First-principles data

Au4In2Sb [R-3m] | HSE | density of states within about 0.2 eV of the Fermi level: 0.362 states/eV per atom
SnSi4C2Ge3 [Imm2], (100) surface, 5.2 Å film | HSE | density of states within about 0.2 eV of the Fermi level: 0.228 states/eV per atom